compound  symmetry  functional  remark  result
V5CrGa3N3  C2/m  r²SCAN  -  largest atom-resolved magnetic moment 2.30 μ_B; saturation magnetization 0.00 T; modulus of the electron spin polarization P(E_F) 0.00 %
Cu₂O₆Se  P4₂/mcm  r2SCAN+rVV10  -  largest atom-resolved magnetic moment 0.74 μ_B; saturation magnetization 0.22 T; modulus of the electron spin polarization P(E_F) 100 %; energy gain of the FM state over the most stable alternative spin configuration 14 meV per magnetic atom
Au₂F₆O₂  Ibam  r2SCAN+rVV10  -  largest atom-resolved magnetic moment 0.56 μ_B; saturation magnetization 0.00 T; energy gain of the FM state over the most stable alternative spin configuration -23 meV per magnetic atom
Co₃Rh₅  C2/m  PBEsol  the magnetic order is undecided  largest atom-resolved magnetic moment 1.91 μ_B; saturation magnetization 0.00 T; modulus of the electron spin polarization P(E_F) 0.00 %; energy gain of the FM state over the most stable alternative spin configuration -2 meV per magnetic atom
Mn2Hf3MoN3  P4/mmm  r²SCAN  -  largest atom-resolved magnetic moment 2.28 μ_B; saturation magnetization 0.00 T; modulus of the electron spin polarization P(E_F) 0.00 %
Ca₂RhSi  P4/nmm  r²SCAN  -  largest atom-resolved magnetic moment 0.04 μ_B; saturation magnetization 0.02 T; modulus of the electron spin polarization P(E_F) 18 %
CuIrO3  Fd-3m  r²SCAN  -  largest atom-resolved magnetic moment 0.58 μ_B; saturation magnetization 0.41 T; modulus of the electron spin polarization P(E_F) 95 %; energy gain of the FM state over the most stable alternative spin configuration 11 meV per magnetic atom
N₂TiY₂  P6₃/mmc  r²SCAN  -  largest atom-resolved magnetic moment 0.13 μ_B; saturation magnetization 0.19 T; modulus of the electron spin polarization P(E_F) 26 %